Calculated properties

PBEsol gives monoclinic copper zinc fluoride CuZnF5 (space group No. 15) (remark: not the ground state; doubtful: the moment doesn't fit the electron count, so bands are partly filled on this k-mesh) an electronic DOS in a window of about ±0.4 eV centered on the Fermi energy of 0.294 states/eV per atom, a spin polarization near the Fermi level of 22.50 % and a maximum spin magnetic moment on a single atom of 0.833 μB.

LDA gives a neutral V_Ge center in cubic rhodium zinc germanide Rh2ZnGe (space group No. 225) (32-atom cell) an electronic DOS in a window of about ±0.4 eV centered on the Fermi energy of 0.279 states/eV per atom.